orthorhombic La₃NbO₇ (C222₁), (001) face, La₂O₃-terminated, with O beneath, from the bulk band edges | HSE06 hybrid DFT | electron affinity χ: 0.3 eV
orthorhombic Ba₂Pt₂Ag (Immm), (001) face, Ba-terminated, with Pt₂Ag beneath | r2SCAN meta-GGA | outward relaxation of surface Ba atoms relative to the slab center: -0.08 Å
orthorhombic VNiP (Pnma), Cu at infinite dilution | r2SCAN meta-GGA (remark: it replaces V) | solution energy at the solubility limit: 0.26 eV | solute relaxation volume: 0.3 Å³ per solute atom
monoclinic MgGeO₃ (P2₁/m) | r2SCAN+rVV10 | monolayer thickness t (top to bottom atomic plane): 6.30 Å | centre-to-centre layer separation in the crystal: 7.19 Å | shortest interlayer contact: 2.99 Å
cubic Cs₃BiO₃ (P2₁3), (100) face, O-terminated, with Cs, BiO and Cs₂O beneath, from the bulk band edges | r2SCAN+rVV10 | electron affinity χ: 0.9 eV
triclinic GaPSeS₃ (P1), sulfur vacancy, 1a site at (0.36, 0.86, 0.26) | r2SCAN with HSE06 band edges (remark: further charges may be stable) | PL FWHM (300 K, hole capture, initial charge -1): 0.42 eV
tetragonal Ta₂Au (P4₂/mnm), (110) face, terminated by TaAu (out of TaAu₂), with Ta₂Au₂ beneath | r2SCAN meta-GGA | electron work function: 4.5 eV
ilmenite-type MgSiO₃, (0001) face, Mg-terminated, with 3 O beneath | r2SCAN meta-GGA | mean in-plane tensile surface stress: -2.0 N/m
hexagonal SmPdSb (P6₃/mmc), (101̄0) face, terminated by a half-occupied layer of Sm, with PdSb beneath | r2SCAN meta-GGA | surface energy: 1.2 J/m2
Cu2Nb8O21 (C2/m), (100) surface, ending in Nb over 2 O | r2SCAN meta-GGA | unoccupied surface-state position below the conduction band edge: 0.24 eV | mean in-plane tensile surface stress: 3.0 N/m
3C-SiC (F4̄3m), silicon-site hafnium, in the growth limit that most favours this defect | r2SCAN with HSE06 band edges | formation energy for E_F in the middle of the band gap: 3.27 eV
monoclinic Li₃Zn₂SbO₆ (C2/m), zinc antisite on the antimony site, in the growth limit that most favours this defect | r2SCAN with HSE06 band edges (remark: further charges may be stable) | formation energy at the VBM for charge state -2: 6.55 eV | formation energy at the VBM for charge state -3: 8.76 eV